formula  space group  system  method  remark  result
Ag1 Hf1 Ta1  P4/nmm  -  r2SCAN  -  energy of formation -0.04 eV per atom
L12 AuCu$_{3}$  Pm-3m  Mn replacing Au, 1/8 substitution  LDA  -  density of states within about 0.4 eV of the Fermi level 0.332 states/eV per atom; spin polarisation near the Fermi level -14.24 %; net spin moment of the cell 3.448 μB; largest spin moment on one atom 3.374 μB
Ca3 Ga3 Pt1 Sn2  P-62m  -  PBEsol  -  bulk modulus 61 GPa
Co1 Ru2  P-3m1  Fe replacing Ru, 1/18 substitution  r2SCAN+rVV10  -  density of states within about 0.4 eV of the Fermi level 1.136 states/eV per atom; spin polarisation near the Fermi level -17.31 %; largest spin moment on one atom 2.960 μB
N6 Zn1  C2  -  r2SCAN  -  lattice constant a 10.97 Å; lattice constant b 5.633 Å; lattice constant c 7.184 Å; β of the conventional cell 117.4 °
Mn4 Ru1 Ta1  F-43m  neutral Ta-on-Ru antisite, calculated in a cell of 24 atoms  PBEsol  doubtful: the average over energy may be far from the value at the Fermi level itself, and can even change the other way  density of states within about 0.4 eV of the Fermi level 1.219 states/eV per atom
Mg3 Zr4  P6$_{3}$/m  (0001) surface plane, 12.4 Å thick  HSE03  -  density of states within about 0.2 eV of the Fermi level 0.857 states/eV per atom
ordered Hg$_{0.375}$Zn$_{0.625}$Te  Cm  Al replacing Zn (site 3 of 4), 1/10 substitution  TM  doubtful: it includes the strain energy of another functional's geometry  substitution energy 0.84 eV
Au8 Co1  I4/mmm  -  r2SCAN  not the ground state; doubtful: the run may have ended in a false, metastable or unconverged electronic or spin state  density of states within about 0.2 eV of the Fermi level 0.493 states/eV per atom; spin polarisation near the Fermi level -46.43 %; largest spin moment on one atom 2.288 μB
cubic scandium fluoride  -  Pb replacing Sc, 1/8 substitution  MS1  -  net spin moment of the cell 1 μB; largest spin moment on one atom 0.419 μB
Cu2 Pd1 Sc8  C2/m  -  PET-MAD-S 1.6 (machine-learned potential)  -  shear modulus (Hill average) 32.71 GPa; Young's modulus (Hill average) 84.59 GPa; Poisson's ratio (Hill average) 0.293; longitudinal speed of sound in a polycrystal 5.064 km/s; transverse speed of sound in a polycrystal 2.740 km/s; elastic Debye temperature 332.3 K
SrAgVTe3  P21/m  (010) surface, 4.2 Å film  r2SCAN  -  electron affinity 4.54 eV
C2 Sb1 Si1 Ti4  P-6m2  neutral C vacancy, calculated in a cell of 32 atoms  r2SCAN  -  density of states within about 0.4 eV of the Fermi level 0.555 states/eV per atom
Zr2IrPtSi2  Pmn21  -  HSEsol  -  calculated band gap 0.00 eV
CoCu  P3m1  Ni substituting for Co (site 5 of 7), 14.3% Ni  LDA  -  density of states within about 0.4 eV of the Fermi level 0.877 states/eV per atom; spin polarisation near the Fermi level -47.49 %; net spin moment of the cell 9.322 μB; largest spin moment on one atom 1.512 μB
V3Mo  Fm-3m  (110) surface, 8.5 Å film  WC  -  density of states within about 0.2 eV of the Fermi level 1.237 states/eV per atom
Ge1 Si5  R32  (0001) surface plane, H-capped slab of thickness 12.7 Å  PBEsol  -  ionization potential 4.44 eV
C1 Se1 Y2  P6$_{3}$/mmc  As replacing C, 1/8 substitution  TM  doubtful: it includes the strain energy of another functional's geometry  substitution energy -1.66 eV
Fe1 O6 Sr2 Ta1  P2$_{1}$/c  (010) surface plane, 8.4 Å thick  r2SCAN  not the ground state  net moment 0.50 μB per atom
cinnabar-type cadmium telluride  P3$_{1}$21  Rh replacing Cd, 1/12 substitution  PBEsol  -  substitution energy 1.17 eV
Bi3 La4 Sb1 Y4  I4mm  -  HISS  -  density of states within about 0.4 eV of the Fermi level 0.626 states/eV per atom; energy of mixing from LaYBi and LaYSb in the P4/nmm structure 1.173 meV/atom
Pt5 Sb1 Sc1  P4/mmm  -  MS2  doubtful: the average over energy may be far from the value at the Fermi level itself, and can even change the other way  density of states within about 0.4 eV of the Fermi level 0.247 states/eV per atom
Au1 Rh1 Zr1  I4mm  (100) surface plane, 8.5 Å thick  r2SCAN+SOC  doubtful: it includes the strain energy of another functional's geometry  surface energy 2.07 J/m²
Au1 Gd1 Sn1  P6$_{3}$mc  (10-10) surface plane, 12.1 Å thick  PBEsol  -  mean distance to the nearest neighbour 2.851 Å; distance between the film's outermost nuclei 11.02 Å; shortest distance between two atoms 2.758 Å
Ga2 Mg1 Y2  P4/mbm  (100) surface plane, 11.0 Å thick  r2SCAN  -  surface energy 1.42 J/m²
Au4 Ta1  C2/m  neutral Au vacancy (site 2 of 2), calculated in a cell of 30 atoms  r2SCAN+SOC  -  density of states within about 0.4 eV of the Fermi level 0.599 states/eV per atom
ordered In$_{0.5}$Ga$_{0.25}$Al$_{0.25}$As  Pm  P replacing As (next to 1 Ga and 3 In), 1/16 substitution  HSE06  -  calculated widest gap near the Fermi level 0.950 eV; calculated gap between filled and empty levels 0.950 eV
Al1 Mg3 Zn8  R3m  Ge replacing Al, 1/4 substitution  HSE06  doubtful: it includes the strain energy of another functional's geometry  substitution energy 0.21 eV
Co3 Fe2  R-3m  (0001) surface plane, 4.0 Å thick  HSE06  -  density of states within about 0.2 eV of the Fermi level 0.344 states/eV per atom; spin polarisation near the Fermi level -31.04 %; largest spin moment on one atom 3.216 μB
O6 Sc2 V1 Zn1  P1  -  HISS  -  calculated gap between filled and empty levels 4.091 eV; largest spin moment on one atom 0.820 μB
Ir2 Ni1 O6  P4$_{2}$/mnm  -  HSE12s  -  calculated band gap 0.00 eV
In4 N6 Sc1 Y1  C2/m  -  r2SCAN  -  bulk modulus 184 GPa